GaCd2AgO4 in I-42m, temperature: 300 | HSE06 hybrid DFT | HSE06 BTE lattice thermal conductivity κL in the best-conducting direction at 300 K: 2.50 W/mK | orientation-averaged phonon thermal conductivity at 300 K excluding phonon-isotope scattering (BTE with the HSE06 hybrid functional): 2.22 W/mK | 4ph share of the total scattering rate of heat-carrying phonons at 300 K (HSE06 phonon BTE): 32.0 % | thermal-conductivity-weighted median phonon mean free path at 300 K from HSE06 BTE calculations: 14.1 nm | κL along a at 300 K (HSE06, BTE): 2.06 W/mK | lattice thermal conductivity along the b axis at 300 K from the Boltzmann transport equation with HSE06: 2.06 W/mK
Zr2Sb3 in R-3 | Meep, on r2SCAN | dense-line contrast of the mask: 94.0 % | mask ΔBF between two pitches: 7.9 nm
HfNi5 in F-43m | r2SCAN+rVV10, with independent particles | thin-film extinction coefficient (k) at λ = 365 nm: 2.54 | index of refraction of the film at 365 nm: 2.45
Ra2DyNbO6 in Fm-3m | HSE06 hybrid DFT (remark: 4f levels left out) | theoretical minimum direct band gap: 4.49 eV